Computed values

monoclinic P21/c ZrO₂ (001) film sandwiched between short-circuited Ir(110) electrodes, 8 cation planes thick, clamped to the polar phase's lattice, twofold axis a along the polar phase's long axis, fcc Ir strained to fit the film, abrupt single-domain model, at the narrower of its two interfaces by r2SCAN+rVV10 (remark: not checked against measurements) => areal density of O(film)–Ir(electrode) contacts 7.5 per nm², shortest O(film)–Ir(electrode) distance 1.99 Å, average O(film)–Ir(electrode) contact distance 2.06 Å, areal density of Zr(film)–Ir(electrode) contacts 17.5 per nm², shortest Zr(film)–Ir(electrode) distance 2.88 Å, average Zr(film)–Ir(electrode) contact distance 3.22 Å
slab of Pca2_1 Hf₀.₅Zr₀.₅O₂(111) in contact on both sides with the (111) surface of short-circuited iridium electrodes, 6 cation planes thick, ordered alloy, fcc Ir strained to fit the film, abrupt single-domain model, polarization counted from cubic fluorite, with 1/2 O removed and 1/2 N added for each outermost cation at its top interface, polarized away from the top interface, at the interface that the polarization points toward by r2SCAN+rVV10 (remark: not checked against measurements) => areal density of O(film)–Ir(electrode) contacts 6.6 per nm², shortest O(film)–Ir(electrode) distance 2.04 Å, average O(film)–Ir(electrode) contact distance 2.09 Å, areal density of Zr(film)–Ir(electrode) contacts 15.5 per nm², shortest Zr(film)–Ir(electrode) distance 2.86 Å, average Zr(film)–Ir(electrode) contact distance 3.30 Å